Calculations on a Ga atom (neighbours O at 1.86, 1.93, 1.98 and 1.99 Å; nearest metal Ga at 2.83 Å; 1.75 Å from the defect) with the most spin in its sphere at an O vacancy (charge +1; the missing O was bonded to 1 Ga and 2 Zn; nearest metals Ga at 1.8 Å, Zn at 2.1 Å, Zn at 2.3 Å, Zn at 3.2 Å and Ga at 3.4 Å) in a-Ga-Zn-O (cation ratio Ga:Zn = 1:2) with LAK on r²SCAN geometries (remark: a learned potential made the glass; it may ionize in a larger cell; this form is never the stable one in HSE06) yield a s-projected atomic spin population (PAW sphere) of 0.078 electrons, a p-electron spin moment of the atom within its PAW sphere of 0.053 electrons and a d-orbital spin population in the atom's PAW sphere of 0.007 electrons. With PBE0-D3(BJ)/SMD//B3LYP-D4, we obtain for the aqueous-phase scission of the Si-O linkage by H<sub>3</sub>PO<sub>4</sub> in the Si(CH<sub>3</sub>)<sub>2</sub>F-OSiH<sub>3</sub> cluster representing a low-κ SiCOH dielectric (3 further explicit waters, etchant at 1 mol/L, associative path) (remark: this method missed its lab check; in ωB97M-V/SMD it lies below a neighboring minimum, so is no barrier from that side) a ΔG‡(TS1) vs. separated reactants (Si–O formation, 25 °C) of 76.3 kJ mol⁻¹. With rev-vdW-DF2//r²SCAN+rVV10, we obtain for the reaction O-Mg(C5H5)* + NH3 → O-Mg(NH2)* + CpH (co-reactant's ligand exchange; following O-H* + MgCp2 → O-Mg(C5H5)* + CpH; the grafted Mg is bonded to one O and one OH of the surface) on silanol-terminated SiO<sub>2</sub>(101) in the α-cristobalite structure, α<sub>OH</sub> = 4.9 OH/nm² (single silanols only) (1.63 nm² cell) (remark: not checked against measurements) an adsorption energy before reaction (negative if bound) of -1.04 eV and an E<sub>rxn</sub> at the most stable site found (separated products vs. separated reactants) of 1.00 eV. Calculations on Be on B's site in Al7BN8 in Cm (an ordered alloy) with DFT-HSE06 (remark: not checked against measurements) yield a ZPL position for electron capture by a center of charge 0 of 4.29 eV, a Franck–Condon relaxation energy on electron trapping by the 0 charge state of 1.14 eV, an average phonon energy for electron capture in charge state 0 of 70 meV, a lower bound on the Huang–Rhys factor S for electron capture in charge state 0 of 16.2, a classical barrier for electron capture by multiphonon emission at a center of charge 0 of 2.19 eV and a photoluminescence peak energy for radiative recombination of a conduction-band electron with the defect in charge state 0 of 3.15 eV. With CCSD(T)//ωB97X-D3(BJ), we obtain for the addition channel of the gas-phase MoO<sub>2</sub>I<sub>2</sub> + HCHO reaction leading to Mo(HCOO)(OH)I<sub>2</sub> (remark: not checked against measurements; its basis overbinds saddles with such heavy atoms, so the barrier is probably too low) a ΔH<sub>TS</sub> (298 K, singlet, step 1 of 2, vs. separated reactants) of 79.3 kJ mol⁻¹. Calculations on a full inhibitor layer of trichloro(propyl)silane (bound by Si(nPr)Cl3 → SiC3H7Cl* + 2 Cl*) on clean (0001) facet of Ru (1.57 nm² cell, 1.3 molecules per nm²) with r²SCAN+rVV10 (remark: the first product reacted further) yield a mean interatomic distance of the Si-Ru bonds to the surface of 2.35 Å, a mean interatomic distance of the Cl-Ru bonds to the surface of 2.51 Å, a Bader charge of the largest adsorbed moiety of a molecule, averaged over the molecules of 0.27 e and an inhibitor-induced change in the dipole moment of the cell, relative to the uninhibited surface, positive if its positive end points away from the surface of 0.51 e Å. With r²SCAN on HSE06 geometries, we obtain for Sn on Ga's site next to a vacancy of Ga in InGaZnO4 in P2/m (Ga and Zn ordered in rows, charge -1, spin 1/2, about C1 symmetry, nucleus: Zn with 4 O at 1.91 to 1.98 Å, 2.3 Å from the atom with the most spin) (remark: this charge is never the stable one) a ⁶⁷Zn electric quadrupole coupling e²qQ/h of -11.4 MHz and an atomic spin population (Voronoi partitioning) of 0.035 electrons. Calculations on the reaction NH3(g) → NH2* + H* (dissociative adsorption) at neighbouring atoms of two dimers in one row (bare Si and bare Si) on otherwise H-covered Si(001)-2×1 (2.36 nm² cell) with HSE06-D3(BJ)//r²SCAN+rVV10 (remark: not checked against measurements) yield an adsorption energy before reaction (negative if bound) of -1.39 eV and an E<sub>rxn</sub> (product vs. separated reactants) of -2.47 eV. Calculations on wurtzite GaN with 4.17% Li and 8.33% Zr on the cation sublattice (stress-free, one quasi-random Ga42Zr4Li2N48 cell) with DFT-PBEsol (remark: not checked against measurements) yield a static dielectric constant perpendicular to c at fixed strain of 10.87 and a c-axis static dielectric constant, strain-clamped of 12.61. With B3LYP-D4/C-PCM with no outer waters, we obtain for [Ru(C<sub>6</sub>H<sub>5</sub>O<sub>2</sub>)(H<sub>2</sub>O)<sub>4</sub>]2+ (solvent: water) (octahedral, doublet, ligand bound by 1 phenolic O and 1 phenolic OH, protonated at coordinated phenolic O; ligand, in any protonation state: catecholate) a d(O–H) of the most positively charged hydrogen of 0.975 Å, a zero-point energy of 528.9 kJ mol⁻¹ and a coordination number of ruthenium of 6. Calculations on interfacial O at coincident Rh(111)/TiN(001) (substituting for Rh 0.7 Å from the interface plane, one solute atom per 1.00 nm², matched at 16:11 surface cells, rotated by 4.3°, TiN strained by 2.4% and -0.8%) with DFT-r2SCAN (remark: not checked against measurements; an idealized interface, with no sites tried inside the TiN; the solute relaxes over 1 Å off that site) yield an impurity segregation energy, bulk Rh interstitial site as zero (negative = exothermic segregation) of -1.88 eV. With optB88-vdW//rev-vdW-DF2, we obtain for CF2CCHCCF adsorbed on Al-terminated θ-CuAl2(001) (remark: the same calculation in rev-vdW-DF2 missed its lab check on binding energies) a G<sub>ads</sub> (harmonic), 10 Pa, 200 °C of -3.14 eV, a G<sub>ads</sub> (harmonic), 10 Pa, 300 °C of -2.81 eV and a G<sub>ads</sub> (harmonic), 10 Pa, 400 °C of -2.49 eV.